First-principles data

ScNbSe4 in C2/m by r2SCAN -> lowest zone-center optical phonon frequency (negative if imaginary) -76.99 cm⁻¹
ordered Hg0.4Zn0.6Se0.8Te0.2 in R3m, at 2 gigapascals by r2SCANh -> calculated VBM–CBM gap 0.74 eV
MgZn4Te5 in I-4 by B3PW91 -> calculated minimum direct energy gap 2.652 eV
Ca2HfZrSbP3 in Pm, at 4 GPa by PET-MAD-S 1.6 (machine-learned potential) (remark: without LO-TO splitting) -> top zone-centre optical mode 333 cm⁻¹
Sr3InO in Pm-3m by SevenNet-0 (machine-learned potential) -> modulus of rigidity (Hill average) 23.18 GPa, Young's modulus (Voigt–Reuss–Hill average) 59.84 GPa, elastic constant C11 71.66 GPa, elastic constant C12 35.63 GPa, elastic constant C44 27.44 GPa, ν (Hill average) 0.291
ordered Ge0.375Si0.625 in P-4m2, under biaxial strain of +3.6% in the (110) plane, other dimensions fixed by r2SCAN -> calculated VBM–CBM gap 0.49 eV
ordered BiTeSe0.5S0.5 in P-1 by PBEsol+D3(BJ) (remark: doubtful: it includes the strain energy of another functional's geometry) -> ΔEf -0.24 eV atom⁻¹
Ga5AlAs2Sb4 in P3m1 by PBEsol -> modulus of rigidity (Hill average) 31.65 GPa, Young's modulus (Voigt–Reuss–Hill average) 79.87 GPa, elastic constant C11 102.5 GPa, elastic constant C12 34.96 GPa, elastic constant C13 29.13 GPa, elastic constant C33 111.2 GPa
TaTi2C2N in P3m1 by LDA -> electronic density of states near the Fermi level (within about 0.2 eV) 0.343 states/eV per atom
KRhS2 in R-3m, using the AgRhS2 cell parameters by HSE06 -> calculated VBM–CBM gap 0.84 eV
Zn4Cu2Ga in I4/mmm by PBEsol -> electronic density of states near the Fermi level (within about 0.2 eV) 0.267 states/eV per atom
Ir4S3OCl4 in P3m1 by BEEF-vdW (remark: doubtful: it relaxed to a cell whose proportions differ from the given one's by over 8%) -> volume per atom 20.4 A^3/atom
chalcopyrite MgSiAs2 by PET-OMAD-S (machine-learned potential) -> modulus of rigidity (Hill average) 23.35 GPa, Young's modulus (Voigt–Reuss–Hill average) 61.98 GPa, elastic constant C11 89.63 GPa, elastic constant C12 44.64 GPa, elastic constant C13 52.69 GPa, elastic constant C33 64.40 GPa
ordered Ba3In0.5Ga0.5O5 in I-42m, biaxial ε∥ = -1.5%, (001) plane by HSE06 -> electronic density of states near the Fermi level (within about 0.4 eV) 0.757 states/eV per atom, E(ε) − E(0) 2.612 meV per atom, mean in-plane stress σ∥ (positive = tensile) -1.671 GPa
LaInSe3 in Pnma, using the LaLuSe3 cell parameters by r2SCAN -> lowest zone-center optical phonon frequency (negative if imaginary) 23.20 cm⁻¹, direction-averaged optical dielectric constant 9.068, static refractive index n(0) averaged over directions 3.011
Co2NiAl3 in P4/mmm by mBEEF -> volume per atom 11.3 A^3/atom